Computed values

According to optB88-vdW//r²SCAN+rVV10, the reaction N-H* + HfCl4 → N-HfCl3* + HCl at a full inhibitor layer of butanoic acid (bound by nPrCOOH + NH2* → C4H7O2* + NH3; 4.3 per nm²) on amorphous Si3N4 with 4.3×10¹⁴ cm⁻² NH2 and 4.3×10¹⁴ cm⁻² NH (1.16 nm² cell) (remark: not checked against measurements; its edge-sharing tetrahedra may be unusually reactive; one patch of a glass that a learned potential made; the slab has a lower form) has a reaction energy between isolated reactants and isolated products of -0.11 eV.

According to r²SCAN+rVV10//rev-vdW-DF2, the H-transfer step from adsorbed CH3C(CH2)(CH3)NH2 to the Ru(0001) surface, CH3C(CH2)(CH3)NH2* → CH3C(CH)(CH3)NH2* + H* (remark: not checked against measurements) has an energy of reaction with all species adsorbed separately of -0.37 eV.

At the optB88-vdW//rev-vdW-DF2 level, loss of a C atom from CHC* to the Al-terminated Al3Ti(110) surface, leaving CH* + C* (remark: not checked against measurements) shows an energy of reaction with all species adsorbed separately of 0.33 eV.

At the rev-vdW-DF2 level, the reaction N(CH3)2* → CH3NCH2* + H* on Al/Co-terminated CoAl(110) (remark: not checked against measurements) shows an energy of reaction with all species adsorbed separately of -0.84 eV.

According to rev-vdW-DF2//r²SCAN+rVV10, the reaction Mo(NtBu)2(NMe2)2 → Mo(NtBu)(NMe2)2* + NtBu* (Mo(NtBu)2(NMe2)2 = bis(tert-butylimido)bis(dimethylamido)molybdenum) on clean C54-TiSi2(001) (1.57 nm² cell) (remark: not checked against measurements; other bonds change too; the slab has a lower form) has an energy of the adsorbed products relative to the separated reactants, with surface annealing of -4.31 eV.

At the optB88-vdW//rev-vdW-DF2 level, the surface reaction Al(N(CH3)2)3Cl(ads) → Al(N(CH3)2)3(ads) + Cl(ads) on Al3Ta(110) with Al termination (remark: this method puts whole depositions too far uphill) shows an energy of reaction with all species adsorbed separately of -0.22 eV.

At the r²SCAN+rVV10//rev-vdW-DF2 level, Ir(cyclo[CH2CH2CHCHCH2CHCHCH])* → Ir* + cyclo[CH2CH2CHCHCH2CHCHCH]* on Al/Ir-terminated IrAl(110) (remark: this method puts whole depositions too far uphill) shows an energy of reaction with all species adsorbed separately of 1.11 eV.

At the ωB97M-V//r²SCAN+rVV10 level, the reaction O-H* + EtI → O-C2H5* + HI (EtI = iodoethane) on amorphous HfO2 with 6.7 OH/nm² (1.19 nm² cell) (remark: not checked against measurements; one patch of a glass that a learned potential made) shows a reaction energy from the separated reactants to the adsorbed products of -0.11 eV, a reaction energy between isolated reactants and isolated products of 0.28 eV and an energy required to desorb the gaseous product of 0.39 eV.

At the rev-vdW-DF2//r²SCAN+rVV10 level, the reaction H* + H* → H2(g) (recombinative desorption) at the two atoms of one dimer (Si-H and Si-H) on H-covered pseudomorphic Si0.5Ge0.5(001)-2×1 with the in-plane lattice of Si, film strain −2.0% (2.36 nm² cell) (remark: not checked against measurements; one random arrangement of the alloy) shows a reaction energy to the separated products of 1.86 eV, a reaction energy with products still adsorbed of 1.80 eV and an energy of desorption of the gaseous product of 0.06 eV.

According to RPBE//rev-vdW-DF2, bond cleavage in MoO(NH)(OH)Cl2* yielding Mo(NH)(OH)Cl2* and O* on the Mo/N-terminated (001) facet of β-phase Mo2N (remark: this method puts whole depositions too far uphill; the program warned about an electronic state) has an energy of reaction with all species adsorbed separately of 0.12 eV.

At the r²SCAN+rVV10 level, the reaction O-H* + MoO2Cl2 → O-MoO2Cl* + HCl on a-MoO3 with 4.1 OH/nm² (Mo native oxide model) (1.46 nm² cell) (remark: not checked against measurements; one patch of a glass that a learned potential made) shows a reaction energy between isolated reactants and isolated products of 0.02 eV.

According to optB88-vdW//rev-vdW-DF2, the surface dissociation step CH3CCHC* + * → CH2CCHC* + H* on Co/Si-terminated CoSi(100) (remark: not checked against measurements) has an energy of reaction with all species adsorbed separately of 0.50 eV.

According to ωB97M-V//r²SCAN+rVV10, the reaction NH3(g) → NH2* + H* (dissociative adsorption; NH2 goes to the Ga atom and H to the N atom) at two bonded surface atoms (bare Ga and bare N) on GaN(10-10) surface without adsorbates (1.32 nm² cell) (remark: not checked against measurements; a state may be no true minimum) has an energy of reaction, from isolated reactants to product of -2.02 eV.

According to RPBE//rev-vdW-DF2, the reaction CH3C(CH2)NC(CH3)NC(CH2)CH2* → CH2C(CH2)NC(CH3)NC(CH2)CH2* + H* on Ni-terminated δ-Ni2Si(100) (axes b < a < c) (remark: not checked against measurements) has an energy of reaction with all species adsorbed separately of 0.41 eV.

According to ωB97M-V//r²SCAN+rVV10, the ligand transfer F* + SOCl2 → Cl* + SOFCl, which hands Cl to a top In atom (originally bonded to 3 O and 3 F) on fluorinated bixbyite In2O3(111), with 3.4 F per nm² (1.78 nm² cell) (remark: not checked against measurements; the product has a lower form) has a ΔE (separated reactants → separated products) of 0.88 eV and a ΔE_des of the gaseous product of 0.72 eV.

According to rev-vdW-DF2, the reaction cyclo[CH2CH2CHCHCH]* → CpH* + H* on Si-terminated hexagonal MoSi2(10-11) (remark: not checked against measurements) has an energy of reaction with all species adsorbed separately of -0.03 eV.

At the rev-vdW-DF2 level, the SiCH3* + H* → CH4* + Si* step on the Si-terminated (112) facet of tetragonal WSi2 (remark: not checked against measurements) shows an energy of reaction with all species adsorbed separately of 0.44 eV.

At the r²SCAN+rVV10//rev-vdW-DF2 level, the reaction HCN* → CH* + N* on Hf/N-terminated HfN(100) (remark: not checked against measurements; the program warned about an electronic state) shows an energy of reaction with all species adsorbed separately of 1.72 eV.

According to rev-vdW-DF2, the reaction Al(CH3CH(CH2)CH3)2(Me-amd)* → Al(CH3CH(CH2)CH3)(Me-amd)* + CH3CH(CH2)CH3* on Al-terminated RuAl(100) (Me-amd: N,N'-dimethylacetamidinate) (remark: this method puts whole depositions too far uphill) has an energy of reaction with all species adsorbed separately of -0.27 eV.

At the rev-vdW-DF2//r²SCAN+rVV10 level, the reaction MoCl5 → MoCl4* + Cl* at a full inhibitor layer of 1,3-dimethylimidazol-2-ylidene (bound by IMe → C5H7N2* + ½ H2; 3.4 per nm²), less one molecule per cell, on clean tungsten (110) surface (1.48 nm² cell) (remark: not checked against measurements) shows a reaction energy from the separated reactants to the adsorbed products of -5.07 eV.

According to RPBE//rev-vdW-DF2, the reaction SiCl2N(C(CH3)(NCH(CH3)2))(CH(CH3)2)* → SiClN(C(CH3)(NCH(CH3)2))(CH(CH3)2)* + Cl* on Ni/Si-terminated NiSi(111) (remark: not checked against measurements; the surface itself rearranges) has an energy of reaction with all species adsorbed separately of -0.63 eV.

According to rev-vdW-DF2 on r²SCAN+rVV10 geometries, the reaction Si-C + NH3 → Si-NH2 + H-C of one molecule with one Si-C bond in hydrogenated amorphous SiCN with 21 atomic percent hydrogen (simulated as Si46N32C26H28) (at one 1.91 Å bond picked as typical, with the attacked Si bonded to 2 N and 2 C, and the leaving C to 4 Si at angles of 98°, 118° and 137° to the bond) (remark: the same calculation in r2SCAN+rVV10 missed its lab check on reaction energies; the glass is a bond-switching model; other bonds change too; this glass's gap and easiest reactions may be those of defects) has a product-state energy with the free molecule plus empty glass as the zero of energy (negative = more stable) of 0.89 eV.

At the HSE06-D3(BJ)//r²SCAN+rVV10 level, the reaction O-WF5* + H → O-WF4* + HF (ligand's removal by a hydrogen atom; following O-H* + WF6 → O-WF5* + HF; the grafted W is bonded to one O of the surface) on low-cristobalite SiO2(101) carrying 4.9 single (Q³) SiOH groups per 100 Å² (1.63 nm² cell) (remark: not checked against measurements) shows a reaction energy with reactants and products at infinite separation of -1.28 eV, an energy of the separated products relative to the separated reactants for the best site identified of -1.41 eV, an E(adsorbed products before desorption) − E(separated reactants) of -1.34 eV and a volatile by-product desorption energy of 0.06 eV.

According to RPBE//rev-vdW-DF2, dissociation of adsorbed N2H4 into 2 adsorbed NH2 on Rh(111) at a Cl precoverage of 6.0 nm⁻² (slab cell with a surface area of 1.01 nm²) (remark: not checked against measurements) has an energy of reaction with all species adsorbed separately of -0.59 eV.

At the ωB97M-V//r²SCAN+rVV10 level, the reaction O-H* + butanal → O-(butanal·H)* on amorphous WO3 surface bearing 4.1 OH groups per square nanometer, a model of the native oxide on W metal (1.46 nm² cell) (remark: not checked against measurements; one patch of a glass that a learned potential made) shows a reaction energy from the separated reactants to the adsorbed products of -0.69 eV.

At the r²SCAN+rVV10//rev-vdW-DF2 level, the H-transfer step from adsorbed CH3CHOH to the Mo(110) surface, CH3CHOH* → CH2CHOH* + H* (remark: not checked against measurements) shows an energy of reaction with all species adsorbed separately of -0.66 eV.

According to optB88-vdW//rev-vdW-DF2, transfer of the CH3CH(CH2)NC(CH3)NCH(CH3)CH3 ligand from adsorbed Co(CH3CH(CH2)NC(CH3)NCH(CH3)CH3) to the Co(0001) surface, giving Co* and CH3CH(CH2)NC(CH3)NCH(CH3)CH3* (remark: this method puts whole depositions too far uphill) has an energy of reaction with all species adsorbed separately of 0.10 eV.

At the optB88-vdW//r²SCAN+rVV10 level, the reaction Ru(chd)(CO)3 → Ru(chd)(CO)2* + CO (Ru(chd)(CO)3 = tricarbonyl(1,3-cyclohexadiene)ruthenium) on O-covered TiN(111) (1 ML O in the sites the next N layer would occupy), 1/3 of the O carrying H (0.93 nm² cell) (remark: not checked against measurements) shows a reaction energy from the separated reactants to the adsorbed products of 0.10 eV, a reaction energy between isolated reactants and isolated products of 0.44 eV and an energy required to desorb the gaseous product of 0.34 eV.

At the HSE06-D3(BJ)//r²SCAN+rVV10 level, the reaction Cl* + H* → HCl(g) (recombinative desorption) with one atom from each of two neighbouring top atoms that aren't dimerised (GeH-Cl and GeH-H) on Ge(001)-2×1:H (otherwise fully H-covered) at +1.5% in-plane strain (2.64 nm² cell) (remark: not checked against measurements) shows a reaction energy to the separated products of 0.60 eV, a reaction energy with products still adsorbed of 0.41 eV and an energy of desorption of the gaseous product of 0.19 eV.

At the rev-vdW-DF2//r²SCAN+rVV10 level, the etch step *Ir + *Cl → IrCl(g) (the Ir is an adatom, and takes Cl from the terrace) on Ir(111) with 1.0 Cl per nm² on its terrace (1.02 nm² cell) (remark: not checked against measurements; its electronic state is in doubt) shows a ΔE_rxn (to adsorbed products) of -0.41 eV and a reaction energy to the adsorbed product in its lowest form found of -1.07 eV.

According to RPBE//rev-vdW-DF2, the reaction Co(EtCp)2* → Co(EtCp)* + (EtCp)* on Si-terminated CoSi2(111) (remark: this method puts whole depositions too far uphill) has an energy of reaction with all species adsorbed separately of -0.64 eV.

According to r²SCAN+rVV10, the etch step (*Ge)2SiCl2 → the surface without it + SiCl2(g) (SiCl2 leaving; once the site has reacted with 1 Cl2; Ge in place of two of the site's Si neighbours) on Si(100)-(2×1) passivated with one Cl per dimer atom (two per dimer) (1.18 nm² cell) (remark: this method missed its lab check on desorption; includes the strain of a crowded layer) has a reaction energy to the separated products of 1.23 eV and a ΔE_des of the gaseous product of 0.32 eV.